First-principles data

Within rev-vdW-DF2, monoclinic HfTiS₃Se (Cm) (+5.4% shear strain between [001] and [010]) (remark: doubtful: the gap is so narrow that the bands may be crossed or inverted) is found to have a computed bandgap of 0.07 eV.
Within HSE06+D3, rhombohedral Te₂Se (R3m) (-1.2% biaxial strain in the (0001) plane) is found to have a computed bandgap of 0.89 eV.
Within DFT-HSE06, CoPdAs (F-43m) is found to have a computed bandgap of 0.00 eV.
tetragonal NaMg₂AlSe₄ (I4̄2m) was studied in DFT-r2SCAN, where its computed bandgap equals 3.21 eV.